First-principles data

brizziite (NaSbO3), under biaxial strain of -1.2% in the (0001) plane by revPBE -> elastic strain energy 3.144 meV atom⁻¹, direction-averaged in-plane stress σip (positive for tension) -2.948 GPa
Cu2Pt3 (space group P-3m1) by EAM (force field) -> c44 43.84 GPa, Poisson's ratio (Voigt–Reuss–Hill average) 0.426, longitudinal acoustic velocity (polycrystalline average) 3.803 km/s, aggregate shear-wave velocity VS 1.362 km/s, Debye temperature derived from elastic moduli 191.7 K
GaBSF4 (space group F-43m, No. 216), cell parameters taken from InBSF4 by PBEsol (remark: doubtful) -> D(E) averaged from about 0.2 eV below to about 0.2 eV above EF 0.182 states/eV per atom
Er3Ni4Sn4 (space group I-43m) by PBE -> volume per atom 20.4 Å^3/atom